Simulation summary

PBEsol on HSE06 geometries run on monoclinic HfO2 in P21/c, vacancy of O next to interstitial H, charge -2, spin 1/2, on the O site with 4 Hf at a mean 2.20 Å, about C1 symmetry, nucleus: Hf with 1 H at 2.05 Å and 6 O at 2.06 to 2.28 Å, 3.22 Å from the atom with the most spin (remark: hardly checked against measurements for such a metal; the orbital term is left out, and may be large; the isotropic part lacks core polarization) finished: isotropic ¹⁷⁷Hf hyperfine coupling a = 18.1 MHz, axial ¹⁷⁷Hf hyperfine coupling b (A∥ = a + 2b) = 3.43 MHz